{"compound": "LiCuIn₂Te₄", "space_group": "I4̄", "method": "r2SCAN+rVV10", "theoretical density [g/cm3]": 5.41, "energy relative to the most stable decomposition products [meV per atom]": 7, "cohesive energy [eV/atom]": 3.17}
{"compound": "Be₃CH₂", "space_group": "P6̄2m", "method": "DFT (r2SCAN)", "theoretical density [g/cm3]": 1.60, "energy relative to the most stable decomposition products [meV per atom]": 250, "cohesive energy [eV/atom]": 3.89}
{"compound": "Cr₃VO₈", "space_group": "Immm", "method": "DFT (r2SCAN)", "theoretical density [g/cm3]": 4.86, "energy relative to the most stable decomposition products [meV per atom]": 26, "cohesive energy [eV/atom]": 5.47, "electronic DOS g(EF) [per eV per atom]": 0.18}
{"compound": "Mg₇Ag", "space_group": "P4/mmm", "method": "DFT (r2SCAN)", "theoretical density [g/cm3]": 2.68, "cohesive energy [eV/atom]": 1.89, "electronic DOS g(EF) [per eV per atom]": 0.38}
{"compound": "ThIr₂Ge₂", "space_group": "P4/nmm", "method": "DFT (r2SCAN)", "theoretical density [g/cm3]": 13.78, "cohesive energy [eV/atom]": 6.48, "electronic DOS g(EF) [per eV per atom]": 0.55}
{"compound": "AgSiAsTe", "space_group": "I2₁2₁2₁", "method": "r2SCAN+rVV10", "theoretical density [g/cm3]": 5.48, "energy relative to the most stable decomposition products [meV per atom]": 94, "cohesive energy [eV/atom]": 3.39}
{"compound": "Sn₂OF₅", "space_group": "C2/m", "method": "DFT (PBE)", "theoretical density [g/cm3]": 4.78, "energy relative to the most stable decomposition products [meV per atom]": -18, "cohesive energy [eV/atom]": 4.17}
{"compound": "BaLu₂F₈", "space_group": "I4̄2m", "method": "DFT (PBE)", "theoretical density [g/cm3]": 6.52, "cohesive energy [eV/atom]": 5.41}
{"compound": "CsCuTiSe₃", "space_group": "Cmcm", "method": "DFT (r2SCAN)", "theoretical density [g/cm3]": 5.24, "cohesive energy [eV/atom]": 3.95, "electronic DOS g(EF) [per eV per atom]": 0.119}
{"compound": "Ba2BiCuSe4", "space_group": "Cmc21", "method": "r2SCAN+rVV10", "theoretical density [g/cm3]": 6.15, "cohesive energy [eV/atom]": 4.10}
{"compound": "Mg2NiH4", "space_group": "P-42m", "method": "DFT (r2SCAN)", "theoretical density [g/cm3]": 2.89, "energy relative to the most stable decomposition products [meV per atom]": 123, "cohesive energy [eV/atom]": 2.66, "electronic DOS g(EF) [per eV per atom]": 0.15, "expt.": "Mg2NiH4 (C2/c): density = 2.72 g/cm³"}
{"compound": "LiOH·H₂O", "space_group": "Pm", "method": "r2SCAN+rVV10", "theoretical density [g/cm3]": 1.57, "energy relative to the most stable decomposition products [meV per atom]": 20, "cohesive energy [eV/atom]": 3.76, "expt.": "LiOH(H2O) (monoclinic, C2/m): density = 1510 kg/m³ (298 K)"}